Calculated properties

At the PBEsol level, a CrScAs2(11-20) slab (R-3m, no. 166) (7.5 Å film) shows a magnetic moment of 0.7 μB/atom.

According to HSE06, CrCoP (Pnma) has a magnetic moment of 1.3 μB/atom.

At the r2SCAN level, the (110) surface of Mg3Sc4Rh (P4/mmm) (11.5 Å film) (remark: doubtful: the cells may be in different spin or electronic states, so their differences needn't come from the stated change) shows a magnetic moment of 0.0 μB/atom.

According to PBEsol, CePd2Al3In5 (Cm) has a magnetic moment of 0.1 μB/atom.

At the PBEsol level, the (100) surface of SrFeO2Cl (C2/m) (9.5 Å film) (remark: not the ground state) shows a magnetic moment of 0.7 μB/atom.

At the r2SCAN level, a (0001)-oriented slab of Fe (iron) (about 8 Å thick, with Ag for the outermost Fe) shows a magnetic moment of 1.3 μB/atom.

According to PBEsol+U, the (11-20) surface of Ta2VO6 (P-31m) (10.3 Å film) has a magnetic moment of 0.3 μB/atom.

At the HSEsol level, a (101)-oriented slab of Al4Cr (about 12 Å thick ({215} on the underlying tetragonal axes)) shows a magnetic moment of 0.5 μB/atom.